## gas-phase IrCl3 + SiH(CH3)3 ligand-exchange product complex before dissociation into IrHCl2 and SiCl(CH3)3, triplet electronic state
ωB97X-D3(BJ) results
length of the Ir–Cl bond that is cleaved in the reaction: 2.60 angstrom
MBO(Ir–Cl) for the bond broken during the reaction: 0.28
length of the Si–H bond that is cleaved in the reaction: 4.73 angstrom
MBO(Si–H) for the bond broken during the reaction: 0.00
r(Ir–H) for the bond made in the reaction: 1.53 angstrom
bond order (Mayer) of the Ir–H bond formed on going from reactants to products: 0.96

## chlorinated m-HfO2(-111) with 9.2 Cl/nm², ligand transfer Cl* + Zn(CH3)2 → CH3* + ZnCl(CH3), which hands CH3 to a top Hf atom (originally bonded to 4 O and 3 Cl), simulation cell with a 1.31 nm² cross-section parallel to the surface
r2SCAN+rVV10 results
remark: this method missed its lab check on barriers; a far lower form of the product probably exists; includes the strain of a crowded layer
reverse reaction barrier with the products still adsorbed: 0.04 eV

## VC (space group Fm-3m), F trapped at a vacancy of C, F next to 6 V and 12 C
PBEsol on rescaled r2SCAN geometries results
remark: not checked against measurements; run without spin, though r2SCAN would give the crystal moments
binding energy of interstitial fluorine to the vacancy excluding ZPE (positive for attraction): 2.46 eV
vacancy trap binding energy for the fluorine interstitial (attraction positive, r2SCAN ZPVE included): 2.46 eV

## bare InP(110), etch step HCl(g) → Cl (on 1 In) + H (on 1 P) (HCl splitting its H-Cl bond, starting over In and P), 1.47 nm² cell
HSE06-D3(BJ)//r2SCAN+rVV10 results
remark: not checked against measurements
pre-reaction adsorption energy (negative = favorable): -0.38 eV
E_rxn (product minus isolated reactants): -1.38 eV
energy of the same dissociation relative to the separated reactants, product in its lowest-energy structure found even if bonded otherwise than in the equation: -1.55 eV

## W2N (tungsten nitride) (space group I41/amd, #141), Ni diffusing interstitially
PBEsol on r2SCAN geometries results
remark: not checked against measurements; the host's order may not be its lowest; a lower, disordered structure isn't counted
migration energy for three-dimensional diffusion: 2.57 eV
transition-state solution energy of Ni, highest saddle, vs. elemental bulk Ni: 5.46 eV

## Sn atom inserted into amorphous ZrO2, q = +4, EF = Eg/2 above the VBM, average of the lowest-energy sites of all cells
DD-PBE0 on r2SCAN geometries results
remark: not checked against measurements; a learned potential made the glass
formation energy with μ_Sn set to the energy of an isolated Sn atom: -3.92 eV

## amorphous indium gallium zinc oxide with an atomic ratio of In:Ga:Zn = 2:1:3, In atom (bonded to 5 O at 2.08 to 2.19 Å), non-defective cell, melt-quench realization 5
LAK on r2SCAN geometries results
remark: such values missed their lab check, which had only other elements; a learned potential made the glass
indium-115 quadrupolar coupling C_Q: 162 MHz

## the reaction SiH2Cl2* → SiH2Cl* + Cl* on Si-terminated CoSi2(111) precovered with 1.3 iPr-amd per nm², 1.49 nm² cell, iPr-amd: N,N'-diisopropylacetamidinate
optB88-vdW//rev-vdW-DF2 results
remark: not checked against measurements
energy change of the surface reaction, each species adsorbed on its own: -0.77 eV

## amorphous In-Ga-Zn oxide (In:Ga:Zn = 1:2:1), Ga atom (bonded to 5 O; 3.72 Å from the defect) at an O vacancy holding one H (charge -1; as H on metal; the missing O was bonded to 1 In and 2 Zn; nearest metals Zn at 1.7 Å, Zn at 1.9 Å, In at 2.3 Å, Ga at 3.3 Å and Ga at 3.7 Å)
LAK on r2SCAN geometries results
remark: such values missed their lab check; a learned potential made the glass; metals trap two of the electrons, and in HSE06 such forms are almost never as stable as charge +1
⁷¹Ga quadrupolar coupling constant C_Q: 10.4 MHz

## 4H-SiC, F–Sc defect pair (F_i–Sc_Si), ground-state configuration in each charge state
DD-r2SCAN results
remark: not checked against measurements
(0/-2) level relative to the valence band maximum: 1.68 eV
pressure coefficient of ε(0/-2) − EV: -5 meV/GPa
pressure coefficient of the depth of the (0/-2) charge transition level below the conduction band edge: 8 meV/GPa

## Rh adatom on Mg(0001)
PBEsol results
remark: the same calculation in r2SCAN+rVV10 missed its lab check on metal adatoms
E_ads (vs. isolated atom, negative = bound): -5.109 eV

## Ge(100)-(2×1), with one H on each dimer atom, those unreacted Ge-H bonds that were held in place (3 per cell) around the step Ge-H* + Hf(NEtMe)4 → Ge-Hf(NEtMe)3* + HNEtMe, 1.3 nm² cell
finite-field PBEsol results
remark: not checked against measurements; each bond is taken as a local mode
total IR int. of their str. modes (before step, out-of-plane E-field): 77 km/mol